Calculated properties

According to HSE06+SOC, CB electrons in ZnBeSe₂ [No. 122] has a Seebeck coefficient at 300 K (doping 1e+18 per cm³) of -408 μV/K, a Seebeck coefficient at 300 K (doping 1e+19 per cm³) of -219 μV/K, a Seebeck coefficient at 300 K (doping 1e+20 per cm³) of -80 μV/K and a Seebeck coefficient at 300 K (doping 1e+21 per cm³) of -33 μV/K.
According to HSE06+SOC, holes in BaTi2O5 [C2] has a Seebeck coefficient at 300 K (doping 1e+18 per cm³) of 660 μV/K, a Seebeck coefficient at 300 K (doping 1e+19 per cm³) of 461 μV/K, a Seebeck coefficient at 300 K (doping 1e+20 per cm³) of 263 μV/K and a Seebeck coefficient at 300 K (doping 1e+21 per cm³) of 71 μV/K.
According to r2SCAN+SOC, hole carriers in CsSbClF₃ [No. 121] has a Seebeck coefficient at 300 K (doping 1e+18 per cm³) of 634 μV/K, a Seebeck coefficient at 300 K (doping 1e+19 per cm³) of 435 μV/K, a Seebeck coefficient at 300 K (doping 1e+20 per cm³) of 237 μV/K and a Seebeck coefficient at 300 K (doping 1e+21 per cm³) of 51 μV/K.
At the HSE06+SOC level, hole carriers in ZnIn₂Te₄ [No. 111] shows a Seebeck coefficient at 300 K (doping 1e+18 per cm³) of 365 μV/K, a Seebeck coefficient at 300 K (doping 1e+19 per cm³) of 195 μV/K, a Seebeck coefficient at 300 K (doping 1e+20 per cm³) of 105 μV/K and a Seebeck coefficient at 300 K (doping 1e+21 per cm³) of 39 μV/K.
According to r2SCAN+SOC, electrons in YTaO4 [P21/c] has a Seebeck coefficient at 300 K (doping 1e+18 per cm³) of -698 μV/K, a Seebeck coefficient at 300 K (doping 1e+19 per cm³) of -500 μV/K, a Seebeck coefficient at 300 K (doping 1e+20 per cm³) of -303 μV/K and a Seebeck coefficient at 300 K (doping 1e+21 per cm³) of -119 μV/K.
According to r2SCAN+SOC, CB electrons in AgIn₂PSe₂ [No. 119] (remark: The undoped crystal's own electrons and holes change the coefficient by 10 μV/K or more up to 10¹⁸ per cm³ at 600 K and up to 10¹⁸ at 900 K, and the second set's often at heavier doping and lower temperature too. Those values hang on the gap, and on giving electrons and holes the same relaxation time. r2SCAN usually makes a gap too narrow. HSE06 gives these bands a gap of 0.81 eV) has a Seebeck coefficient at 300 K (doping 1e+18 per cm³) of -160 μV/K and a Seebeck coefficient at 300 K (doping 1e+19 per cm³) of -54 μV/K.
At the r2SCAN+SOC level, holes in Li2O2 [P-62m] shows a Seebeck coefficient at 300 K (doping 1e+18 per cm³) of 666 μV/K, a Seebeck coefficient at 300 K (doping 1e+19 per cm³) of 468 μV/K, a Seebeck coefficient at 300 K (doping 1e+20 per cm³) of 276 μV/K and a Seebeck coefficient at 300 K (doping 1e+21 per cm³) of 110 μV/K.
At the r2SCAN+SOC level, holes in HfSnSi2O7 [C2] shows a Seebeck coefficient at 300 K (doping 1e+18 per cm³) of 673 μV/K, a Seebeck coefficient at 300 K (doping 1e+19 per cm³) of 475 μV/K, a Seebeck coefficient at 300 K (doping 1e+20 per cm³) of 281 μV/K and a Seebeck coefficient at 300 K (doping 1e+21 per cm³) of 112 μV/K.
According to HSE06+SOC, hole carriers in Na₂SiO₂(OH)₂·4H₂O [No. 2] (remark: The holes are so heavy that they may hop rather than move in bands, which the calculation assumes) has a Seebeck coefficient at 300 K (doping 1e+18 per cm³) of 780 μV/K, a Seebeck coefficient at 300 K (doping 1e+19 per cm³) of 581 μV/K, a Seebeck coefficient at 300 K (doping 1e+20 per cm³) of 383 μV/K and a Seebeck coefficient at 300 K (doping 1e+21 per cm³) of 182 μV/K.
At the r2SCAN+SOC level, holes in Sr4SbAsO [I4mm] shows a Seebeck coefficient at 300 K (doping 1e+18 per cm³) of 475 μV/K, a Seebeck coefficient at 300 K (doping 1e+19 per cm³) of 279 μV/K, a Seebeck coefficient at 300 K (doping 1e+20 per cm³) of 106 μV/K and a Seebeck coefficient at 300 K (doping 1e+21 per cm³) of 32 μV/K.
At the HSE06+SOC level, CB electrons in Pb₂VO₂F₅ [No. 2] shows a Seebeck coefficient at 300 K (doping 1e+18 per cm³) of -682 μV/K, a Seebeck coefficient at 300 K (doping 1e+19 per cm³) of -484 μV/K, a Seebeck coefficient at 300 K (doping 1e+20 per cm³) of -287 μV/K and a Seebeck coefficient at 300 K (doping 1e+21 per cm³) of -102 μV/K.
According to HSE06+SOC, hole carriers in SrZn(CN₂)₂ [No. 63] has a Seebeck coefficient at 300 K (doping 1e+18 per cm³) of 596 μV/K, a Seebeck coefficient at 300 K (doping 1e+19 per cm³) of 398 μV/K, a Seebeck coefficient at 300 K (doping 1e+20 per cm³) of 207 μV/K and a Seebeck coefficient at 300 K (doping 1e+21 per cm³) of 66 μV/K.